| formula | space group | case | theory | remark | result |
|---|---|---|---|---|---|
| monoclinic ZrS₃ | P2₁/m | two-dimensional structure, 1L | r2SCAN+D3(BJ) | - | EA 4.79 eV |
| monoclinic Sc₄GeTe₄ | C2/m | I replacing Te (ITe) (4-fold site), 1 out of 24 | HSE06 | - | density of states within about 0.4 eV of the Fermi energy 0.114 states/eV per atom |
| tetragonal GaInAs₂ | P-4m2 | (100) face, thickness t = 18.7 Å | HISS | doubtful: it includes the strain energy of another functional's geometry | E_surf 0.65 J m-2 |
| orthorhombic MgB₂C₂ | Pnnm | neutral C on the B site (CB), 60-atom cell, μi = μi(pure element) | r²SCAN | - | energy of formation 1.76 eV |
| orthorhombic FeNbGe | Pnma | (010) face, thickness t = 9.5 Å | r2SCAN+rVV10 | - | WF 4.50 eV |
| tetragonal Ga₅Mn₂ | P4/mbm | (100) face, thickness t = 4.3 Å | PBEsol | - | E_surf 1.40 J m-2 |
| monoclinic BiAuO₂ | P2₁/m | (110) face, thickness t = 9.2 Å | r²SCAN | - | EA 4.19 eV |
| tetragonal In₂GeS | I-42d | (110) face, thickness t = 4.2 Å | r²SCAN | - | VBM depth below vacuum 5.19 eV |
| tetragonal Pd₄As | P-42₁c | (001) face, thickness t = 5.7 Å | r2SCAN+SOC | - | calculated energy gap 0.00 eV |
| alpha-BiSeO₃Cl | - | neutral O self-interstitial (Oᵢ), 24-atom supercell | r2SCANh | - | calculated max. energy gap near EF 4.146 eV; calculated energy separation between the highest filled and lowest empty states 4.146 eV |
| hexagonal FeV₃Hf₂ | P6₃/mmc | - | PET-OMat-S (machine-learned potential) | - | minimum optical phonon frequency ω_min at the Γ point (imaginary modes negative) 73.88 cm^-1 |
| trigonal PtTaSSe₃ | P3m1 | neutral Se on the S site (SeS), 24-atom supercell | rev-vdW-DF2 | - | density of states within about 0.4 eV of the Fermi energy 0.372 states/eV per atom |
| rhombohedral Cd₂Mg₂KAs₃ | R-3m | neutral As vacancy (VAs) (4-fold site), 32-atom supercell | HSE06 | doubtful | M_tot per cell 0.500 μB; maximum local spin moment 0.044 μB |
| pyrite-type PbO₂ | - | Mg replacing Pb (MgPb), dopant: Mg, 25% | PBEsol+SOC | - | M_tot per cell 2 μB; maximum local spin moment 0.281 μB; highest atom-resolved orbital moment mL in absolute value 0.002 μB |
| orthorhombic Ni₂PdB | Cmcm | - | vdW-DF-cx | - | density of states within about 0.4 eV of the Fermi energy 0.732 states/eV per atom |
| 4Hb-TaS2 | P63/mmc | N substituting for S (site 1 of 2), 1 in 24 | HSE06+D3(BJ) | - | density of states within about 0.4 eV of the Fermi energy 0.401 states/eV per atom |
| monoclinic Sn₃Nb₂S₆Se₄ | Cm | two-dimensional structure, 2-layer-thick film | HSE06+D3(BJ) | - | calculated Eg (direct) 0.684 eV |
| orthorhombic VK₂Cl₃F | Immm | (010) face, thickness t = 7.3 Å | LDA+U | not the ground state | net magnetic moment μ 0.43 μ_B/atom |
| tetragonal Mo₃W₂ | I4/mmm | (110) face, thickness t = 4.4 Å | EAM (force field) | - | E_surf 2.33 J m-2 |
| In₃BiTe₆ | - | neutral Te vacancy (VTe) (site 4 of 6) in a sheet, 40-atom supercell | HISS | - | calculated max. energy gap near EF 0.377 eV; calculated energy separation between the highest filled and lowest empty states 0.377 eV |
| tetragonal IrRb₄O₄ | I4/m | (100) face, thickness t = 12.2 Å | HISS | not the ground state | maximum local spin moment 1.540 μB |
| rhombohedral In₃Se₂ | R-3m | (10-11) face, thickness t = 7.0 Å | r²SCAN | - | E_surf 0.49 J m-2 |
| monoclinic Al₅Ni₂Ti | P2/m | Ga replacing Al (GaAl) (site 3 of 4), 1 out of 20 | HSE06 | - | ΔE_sub 0.15 eV |
| triclinic TiMgO₃ | P-1 | (010) face, thickness t = 9.7 Å | r2SCAN+D3(BJ) | - | EA 3.78 eV |
| tetragonal In₇P₅As₂ | I-4m2 | - | PBEsol | - | calculated max. energy gap near EF 0.258 eV; calculated energy separation between the highest filled and lowest empty states 0.258 eV |
| rhombohedral LaBaNO | R3m | (11-20) face, thickness t = 7.5 Å | HISS | - | calculated Eg (direct) 1.943 eV |
| monoclinic MnCuNaSe₂ | Cm | neutral Se on the Cu site (SeCu), 30-atom supercell | BEEF-vdW | - | M_tot per cell 1.001 μB; maximum local spin moment 4.005 μB |
| tetragonal Al₃Ni₂Mn | P4/mmm | (110) face, thickness t = 7.9 Å | r²SCAN | doubtful: it includes the strain energy of another functional's geometry | E_surf 1.70 J m-2 |
| orthorhombic ZnMg₂S₂Se | Cmc2₁ | - | PBEsol | - | CBM effective mass 0.21 m0 |
| rhombohedral CuPtBa₂ | R3m | - | HSE06 | doubtful: it includes the strain energy of another functional's geometry | formation enthalpy -0.51 eV/atom |
| tetragonal Sn₃IrCa | I4mm | neutral Sn self-interstitial (Snᵢ), 25-atom cell, μi = μi(pure element) | PET-MAD-S 1.6 (machine-learned potential) | - | energy of formation 1.27 eV |
| trigonal PtSnTiSe₆ | P312 | - | r2SCAN+rVV10 | - | V/N 24.2 Å³ per atom |